formula  symmetry  system  theory  remark  result
titanium disilicide (TiSi2)  Fddd  vacancy-mediated migration of ruthenium, occupying the Ti lattice site, associated with a missing Ti atom, lattice constants in the order c > b > a  PBEsol on r2SCAN geometries  not checked against measurements  solute-vacancy binding energy (positive if they attract) 0.37 eV
β-silicon nitride  P63/m  O(i), charge +1, spin 1/2, about C1 symmetry, nucleus: N with 3 Si at 1.75 Å, 2.72 Å from the atom with the most spin  DD-PBE0 on HSE06 geometries  -  isotropic ¹⁴N hyperfine coupling a 6.76 MHz; axial ¹⁴N hyperfine coupling b (A∥ = a + 2b) 3.66 MHz; quadrupole coupling eQVzz/h of ¹⁴N -1.84 MHz; net spin on the atom (in its Voronoi cell) 0.062 electrons
wurtzite aluminum nitride  P63mc  C(N), spin magnetic moments of 0 and 1 μB in charge states +5 and +4, respectively, metastable in charge state +4  DD-r2SCAN  it has rearranged away from the named sites; an unsure charge correction  transition level above valence band (+5/+4) 0.84 eV; transition level below conduction band (+5/+4) 5.81 eV
SrTiO3 (perovskite, 8 f.u. cell, 4 Hf in place of Ti)  -  single SQS, fully relaxed, space group Cc, pseudocubic a ≤ b ≤ c  GGA-PBEsol  not checked against measurements  lattice constant a 3.973 Å; lattice constant b 3.997 Å; lattice constant c 3.997 Å; volume per formula unit 63.48 Å³; mean bond angle at the anions that join octahedra 162.7 degrees; largest deviation of a cell angle from 90° 0.1 degrees
Y/Al co-doped CaTiO3 perovskite (2 Y replacing Ca and 2 Al replacing Ti per 8 f.u.)  -  one quasirandom arrangement, vanishing stress tensor, sp. gr. P1  DD-PBE0 on r2SCAN+rVV10 geometries  not checked against measurements  calculated band gap 4.08 eV
amorphous Al2O3 with 7.2×10¹⁴ OH/cm²  -  bis(ethylbenzene)molybdenum adsorbed, supercell area 2.22 nm², p_gas = 10 Pa  transition-state theory on r2SCAN+rVV10  not checked against measurements; one patch of a glass that a learned potential made; the slab has a lower form  log10 of the equilibrium fractional coverage by the intact molecule, ignoring reactions (250 °C) -4.2
amorphous In-Ga-Zn oxide (In:Ga:Zn = 3:1:2)  -  Ga atom (bonded to 4 O; 3.71 Å from the defect) at an O vacancy holding one H (charge +1; as H on metal; the missing O was bonded to 3 In; nearest metals In at 2.0 Å, In at 2.3 Å, In at 2.5 Å, Zn at 3.6 Å and In at 3.7 Å)  r²SCAN  not checked against measurements; a learned potential made the glass; without the cell's charged background, about 0.2 eV higher per unit of positive charge; with the core hole its sign may differ  initial-state Ga 1s binding-energy shift (relative to its element's mean in the defect-free film) -0.13 eV; initial-state Ga 1s binding-energy shift (relative to the same atom without the defect) 0.11 eV
single Au atom on free-standing graphene with a six-atom vacancy (one ring removed) whose 6 edge atoms are substituted by O  -  -  HSE06+rVV10 on r2SCAN+rVV10 geometries  the same calculation in r2SCAN+rVV10 missed its lab check  binding energy (at its deepest site, against the free atom, positive if bound) 0.37 eV; energy relative to an adatom on the pristine sheet (at its deepest site) -0.07 eV
V_O+2H complex in a-InGaZnO (In:Ga:Zn = 1:1:2)  -  mean over sites, E_F = E_CBM, vs. ½O2 and ½H2  DD-PBE0  a learned potential made the glass; not checked against measurements  formation energy (charge +2) 3.67 eV; formation energy (charge 0) 3.54 eV
clean W(110)  -  reaction Hf(NMe2)4 → C8H23HfN4* + H* (by C-H scission; Hf(NMe2)4 = tetrakis(dimethylamido)hafnium) at a full inhibitor layer of (diethylamino)trimethylsilane (bound by SiMe3(NEt2) → SiC7H18N* + ½ H2; 2.0 per nm²), surface cell area 1.48 nm²  optB88-vdW//r2SCAN+rVV10  not checked against measurements; an unconfirmed saddle; its electronic state is in doubt; the inhibitors move aside, over an unknown barrier  activation barrier (from the adsorbed state) 1.47 eV
oxidative attack of aqueous HO2⁻ on the Ge–Si bond of the Ge(SiH3)(OH)2–SiH3 cluster model of SiGe  -  1 further explicit water, etchant at 1 mol/L, multistep oxidation  ωB97M-V/SMD//B3LYP-D4  this method missed its lab check; no saddle was found, so a constrained structure stands in for it; with so few waters the separated reactants lie too high, so the etchant seems too reactive  electronic energy of the second transition state relative to the separated reactants (Ge-Si breaks) -62.1 kJ/mol
reaction InHF(g) + e⁻ → InF(g) + H⁻(g)  -  -  B2GP-PLYP-D3(BJ)//ωB97X-D3(BJ)  not checked against measurements  thermochemical threshold energy at 0 K 0.05 eV
BCl3 on clean Pd(111)  -  molecular adsorption, coverage 0.95 nm⁻²  r2SCAN+rVV10  -  net Bader charge on the adsorbate -0.17 e; work function change on adsorption -0.04 eV
underdense amorphous InGaZnO4 of density 5.24 g/cm³  -  Zn atom (bonded to 4 O; 3.42 Å from the defect) at an O vacancy (charge +2; the missing O was bonded to 1 In, 1 Ga and 1 Zn; nearest metals Zn at 2.2 Å, Ga at 3.0 Å, Zn at 3.4 Å, In at 3.4 Å and Zn at 3.4 Å)  HSE06 on r2SCAN geometries  such values missed their lab check; a learned potential made the glass; the structure isn't a minimum in HSE06; includes a lasting rearrangement of the glass  quadrupole coupling C_Q of ⁶⁷Zn 27.4 MHz
amorphous In-Ga oxide (In:Ga = 1:2)  -  O atom (bonded to 1 In and 2 Ga; 3.22 Å from the defect) at an O vacancy (charge +2; the missing O was bonded to 4 Ga; nearest metals Ga at 2.1 Å, Ga at 2.1 Å, Ga at 2.1 Å, Ga at 2.2 Å and Ga at 3.3 Å)  LAK on r2SCAN geometries  such values missed their lab check; a learned potential made the glass  quadrupole coupling C_Q of ¹⁷O 4.30 MHz
interstitial H in amorphous In-Ga-Zn oxide (In:Ga:Zn = 2:3:1)  -  charge -1, as a hydroxyl whose O is bonded to Ga at 1.89 Å, Ga at 1.92 Å, with the next O 2.17 Å from H  r²SCAN  a learned potential made the glass; this method's wavenumbers just missed their lab check  harmonic O-H stretch wavenumber 3620 cm-1; O-H bond length 0.972 Å; Bader charge of H 0.63 e
the gas-phase reaction YCp3 + NH3 → YCp2(NH2) + CpH  -  -  transition-state theory on PBE0-D3(BJ)  not checked against measurements; the saddle lies below the separated products; the barrier from the reactants' complex may be much higher  log10 of the rate per molecule in s⁻¹ under 100 Pa of the co-reactant (200 °C) -3.2; log10 of the rate per molecule in s⁻¹ under 100 Pa of the co-reactant (300 °C) -2.1; log10 of the rate per molecule in s⁻¹ under 100 Pa of the co-reactant (400 °C) -1.3
amorphous Ga2O3  -  O atom (neighbours Ga at 1.83 Å (which has 4 O), Ga at 1.92 Å (5 O), Ga at 1.93 Å (4 O)), quenched structure 2, no defects  HSE06 ΔSCF on r2SCAN geometries  not checked against measurements; a learned potential made the glass  core-level O 1s binding-energy shift (relative to its element's mean in the defect-free film) 0.24 eV
Si(001)-2×1 surface without adsorbates  -  band of the antisymmetric deformation of SiH3 bonded to Sn (2 modes per cell) at the reacting site after the step SiH4(g) → SiH3* + H* (at the two atoms of one dimer (bare Si and bare Sn)), 2.4 nm² surface cell  GGA-PBEsol  not checked against measurements; the product may have lower forms; rough, from few k-points  infrared intensity (per cell, summed over both in-plane directions) 110 km/mol
amorphous SiO2 with 4.1×10¹⁴ OH/cm²  -  reaction [C5H13O2Si]* + Mo(CO)6 → [C5H13O2Si]Mo(CO)5* + CO at a full inhibitor layer of trimethoxy(propyl)silane (bound by Si(nPr)(OMe)3 + H* → SiC5H13O2* + CH4O; 2.8 per nm²), surface cell area 1.45 nm²  optB88-vdW//r2SCAN+rVV10  not checked against measurements; one patch of a glass that a learned potential made; the slab has a lower form  transition-state energy (relative to the separated reactants) 0.95 eV; activation barrier (from the adsorbed state) 1.60 eV; reaction energy (from the separated reactants to the adsorbed products) 0.70 eV; reaction energy (from the separated reactants to the separated products) 0.71 eV
gas-phase reaction AsH2(NEt2) → AsH3 + EtN=CHMe  -  -  ωB97M(2)//PBE0-D3(BJ)  not checked against measurements  reaction enthalpy at 298 K 39.6 kJ/mol
zinc blende aluminum arsenide  -  Fe(Al), q = -1, S = 4/2, without phonon–carrier scattering, n_def = 1×10²⁰ cm⁻³  HSE06 (partly with r2SCAN force constants) + T-matrix and Boltzmann transport  the same calculation in r2SCAN missed its lab check on dopants that give free carriers; leaves out scattering by the defect's spin or reorientation  mean phonon-defect scattering rate from the mass change alone (0.5 THz) 0.0024 ns⁻¹; mean phonon-defect scattering rate from the mass change alone (1 THz) 0.045 ns⁻¹; mean phonon-defect scattering rate from the mass change alone (1.5 THz) 0.31 ns⁻¹; mean phonon-defect scattering rate from the mass change alone (2 THz) 1.8 ns⁻¹; mean phonon-defect scattering rate from the mass change alone (3 THz) 13 ns⁻¹; mean phonon-defect scattering rate from the mass change alone (4 THz) 7.7 ns⁻¹
the aqueous cleavage of the Si-O bond of Si(OH)F2-OSiH3 (a cluster model of SiO2) by HF2⁻  -  no further explicit waters, etchant at 1 mol/L, associative path  r2SCAN-D4/SMD//B3LYP-D4  this method missed its lab check; with so few waters the separated reactants lie too high, so the etchant seems too reactive  Gibbs energy barrier at 25 °C (largest rise from the reactants or any minimum reached first) 40.5 kJ/mol; log10 of the Eyring rate per bond in s⁻¹ (25 °C, 1 mol/L of etchant) 5.7
H elimination from cyclo[CCH2CH2CHCHCH2CH2CH]* to give cyclo[CCH2CHCHCHCH2CH2CH]* + H* on the Si-terminated (011) face of IrSi (b < a < c)  -  -  rev-vdW-DF2  -  C-H distance in the transition state (breaking bond) 1.23 Å; magnitude of the transition state's imaginary frequency (rigid slab) 84 cm-1; net Bader charge on the adsorbate in the transition state -0.73 e; zero-point correction to the forward barrier -0.09 eV
reaction Al(C2H5)3* + Ti(N(CH3)2)2Cl2* → Al(C2H5)3Cl* + Ti(N(CH3)2)2Cl* on Al-terminated γ-TiAl(110)  -  -  harmonic transition-state theory on r2SCAN+rVV10//rev-vdW-DF2  the same calculation in rev-vdW-DF2 missed its lab check on barriers; close to its periodic image, so may depend on the cell's size; the slab's lower magnetic state isn't used; further bonds break past the saddle  log10 of the forward rate constant in s⁻¹ (200 °C, per site at unit coverages) 1.4; log10 of the forward rate constant in s⁻¹ (300 °C, per site at unit coverages) 3.4; log10 of the forward rate constant in s⁻¹ (400 °C, per site at unit coverages) 4.8; log10 of the backward rate constant in s⁻¹ (300 °C, per site at unit coverages) 4.2
a-Si4O5N2  -  reaction Si-O + NH3 → Si-NH2 + H-O of one molecule with one Si-O bond, attack on Si bonded to 3 O and 1 N, cleaving one typical 1.61 Å bond to O that bridges 2 Si at 131°  PBE0-D3(BJ) on r2SCAN+rVV10 geometries  barely checked against measurements; a learned potential made the glass; probably about 0.2 eV too low, to judge by coupled cluster on molecules; the attacked bond doesn't fully break  transition-state energy (relative to the free gas and the empty glass) 1.71 eV; activation barrier (from the molecule's lowest state beside the bond) 1.76 eV
amorphous HfO2 with 6.7 OH per nm²  -  reaction O-H* + Hf(NMe2)4 → O-Hf(NMe2)3* + HNMe2 (Hf(NMe2)4 = tetrakis(dimethylamido)hafnium) at a full inhibitor layer of benzenethiol (bound by PhSH + OH* → C6H5S* + H2O; 4.2 per nm²), less one molecule per cell,, 1.19 nm² cell  ωB97M-V//r2SCAN+rVV10  not checked against measurements; a surface atom is drawn up, over an unknown barrier; one patch of a glass that a learned potential made  reaction energy (from the separated reactants to the adsorbed products) -0.82 eV
CuAu-type InGaAs2  -  Tc on Ga's site, net spin 1 μB at charge +1 and 0 μB at charge 0  HSE  -  mass-weighted displacement ΔQ between the charge states (+1/0) 1.17 amu^½ Å; largest displacement of an atom between the charge states (+1/0) 0.03 Å
H3O⁺-mediated Si–O bond hydrolysis in Si(OH)3–OSi(OH)3 (SiO2 cluster model) in aqueous solution  -  4 additional explicit H₂O, etchant at 1 mol L⁻¹, alternative pathway (associative) rather than the lowest found  LC-ωPBE-D3(BJ)/SMD//B3LYP-D4  this method missed its lab check; probably too high, as the hydronium must stay beside the bond  Gibbs energy barrier at 25 °C (largest rise from the reactants or any minimum reached first) 85.1 kJ/mol
an adlayer of atomic N on Al/Ir-terminated IrAl(110)  -  1.02 nm² cell  r2SCAN+rVV10//rev-vdW-DF2  not checked against measurements  mean formation energy per adsorbate (1.0 per nm², against N2(g)) -0.04 eV; mean formation energy per adsorbate (3.9 per nm², against N2(g)) 0.03 eV
Cu3Au-type PtCu3  -  r2SCAN lattice parameters and atomic positions  r²SCAN  -  mean Fermi velocity 8.30 ×10⁵ m/s
Al diffusion along the symmetrical [1-10] tilt boundary (Σ = 3, (111) boundary plane) in face-centred cubic Cu  -  -  RPBE  the same calculation in r2SCAN missed its lab check  segregation energy from its most stable site in bulk Cu (negative if bound) 0.00 eV